{"formula": "D0a NbNi3(100) surface", "case": "6.3 Å film", "xc": "r2SCAN meta-GGA", "vacuum work function [eV]": 4.73}
{"formula": "In3AlN4", "sg": "Pm", "xc": "DFT (PBEsol)", "theoretical band-gap energy [eV]": 0.23}
{"formula": "AgIn(11-20) surface", "sg": "P3m1", "case": "4.7 Å film", "xc": "rSCAN", "remark": "doubtful: it includes the strain energy of another functional's geometry", "surface energy per unit area [J/m^2]": 0.56}
{"formula": "S-phase MgCuAl2(001) surface", "case": "7.1 Å film", "xc": "DFT-LDA", "remark": "doubtful: it includes the strain energy of another functional's geometry", "surface energy per unit area [J/m^2]": 1.73}
{"formula": "GaAlO3", "sg": "Cm", "case": "Si_Ga (6-fold site), 1 in 6", "xc": "DFT (PBEsol)", "lattice parameter a [Å]": 12.07, "unit cell dimension b [Å]": 2.966, "cell parameter along the c axis [Å]": 5.747, "⟨d⟩ from the doped site to its 6 NNs [Å]": 1.828, "volume change per atom [%]": -0.285}
{"formula": "NbSiC2", "sg": "P6_3mc", "xc": "DFT (PBEsol)", "N(E) within ~0.2 eV of E_F [states/eV per atom]": 0.428}
{"formula": "Hf3SnSe2S6", "sg": "C2/m", "xc": "PBE+D3(BJ)", "cell volume per atom [A^3/atom]": 22.8}
{"formula": "2H-SiGe", "case": "Si_Ge⁰, 36-atom cell, Si-rich", "xc": "SevenNet-l3i5 (machine-learned potential)", "formation energy E_f [eV]": 0.04}
{"formula": "rhombohedral BiFeO3", "sg": "R3c", "case": "neutral Fe vacancy, 30-atom cell", "xc": "DFT (PBEsol)", "total spin moment per cell [μB]": 0.004, "largest atomic spin magnetic moment [μB]": 3.675}
{"formula": "FeCo2", "sg": "P-3m1", "case": "(0001) surface, 18.5 Å film", "xc": "rSCAN", "remark": "doubtful: it includes the strain energy of another functional's geometry", "surface energy per unit area [J/m^2]": 2.55}
{"formula": "NaLiTa2O6", "sg": "R3", "case": "Va_Ta⁰ (site 1 of 2), 40-atom cell, from the pure elements", "xc": "SevenNet-l3i5 (machine-learned potential)", "formation energy E_f [eV]": 17.37}
{"formula": "MoReS4", "sg": "Pmma", "case": "two-dimensional structure, 3 layers", "xc": "rev-vdW-DF2", "cleavage energy E_cl [J/m^2]": 0.55}
{"formula": "In2TeSe", "sg": "Pmn2_1", "xc": "r2SCAN+D3(BJ)", "cell volume per atom [A^3/atom]": 32.9}
{"formula": "Al3N2As", "sg": "Imm2", "xc": "DFT (PBE)", "N(E) within ~0.4 eV of E_F [states/eV per atom]": 0.132}
{"formula": "Ta2O5(010) surface", "sg": "Cmmm", "case": "13.0 Å film", "xc": "BLYP", "conduction band minimum below the vacuum level [eV]": 4.23, "observed": "Ta2O5 (phase not stated): electron affinity = 3.3 eV"}
{"formula": "RuPt", "sg": "P4/mmm", "xc": "optB88-vdW", "N(E) within ~0.4 eV of E_F [states/eV per atom]": 1.424, "direction-averaged ω_p [eV]": 8.536, "intraband plasma energy for polarisation parallel to the basal plane [eV]": 8.282, "ω_p ∥ c [eV]": 9.022, "direction-averaged ρλ [10⁻¹⁶ Ω m²]": 3.845, "resistivity–mean free path product in the basal plane [10⁻¹⁶ Ω m²]": 4.094}